Task: estimate the SCAN result for Al3 As1 P2 in I-4m2, #119.
Answer: hole eff. mass (directional harmonic avg.) 0.328 m₀

Task: estimate the r2SCAN+rVV10 result for Cd1 Pb1 Te2 in R3m, #160.
Answer: hole eff. mass (directional harmonic avg.) 0.523 m₀

Q: What does r2SCAN give for Al1 Cd1 Sb1 Se1 in R3m, #160?
A: The hole eff. mass (directional harmonic avg.) is 0.209 m₀.

Task: estimate the MS2 result for CsRbCaClI3 in Imm2 (remark: doubtful).
Answer: hole eff. mass (directional harmonic avg.) 1.674 m₀

Q: What does r2SCAN give for Hf1 N2 Zn1 in I-42d, #122 (remark: doubtful)?
A: The hole eff. mass (directional harmonic avg.) is 1.375 m₀.

Task: estimate the rVV10 result for Ge2 I6 Sr1 in C2/m, #12 (remark: doubtful).
Answer: hole eff. mass (directional harmonic avg.) 0.827 m₀

Task: estimate the HSE06 result for ordered BeMgSe₀.₅Te₁.₅ in P-4m2, #115 (remark: doubtful).
Answer: hole eff. mass (directional harmonic avg.) 0.412 m₀

Task: estimate the AM05 result for ordered Cd₀.₈Hg₀.₂Se₀.₄Te₀.₆ in Imm2, #44 (remark: doubtful: the gap is so narrow that the bands may be inverted).
Answer: hole eff. mass (directional harmonic avg.) 0.077 m₀